Computed values

r²SCAN+rVV10 run on hydroxylated (101) face of α-cristobalite SiO₂ with 4.9 OH nm⁻² present as single silanols, band of the bend of OH bonded to Hf and Si (mixed with the Si-O stretch of O bonded to Hf and Si; 2 modes per cell) at the reacting site after the step O-HfI3* + NH3 → O-HfI2(NH2)* + HI (earlier: HfI4 binds at O-H and loses I as HI), computational cell 1.6 nm² in area (remark: such values missed their lab check in r2SCAN+rVV10; the product may have lower forms) finished: harmonic wavenumber of the band's lowest mode = 1026 cm-1, harmonic wavenumber of the band's highest mode = 1049 cm-1, harmonic wavenumber (as seen by a field normal to the surface) = 1047 cm-1, harmonic wavenumber (as seen by a field parallel to the surface) = 1027 cm-1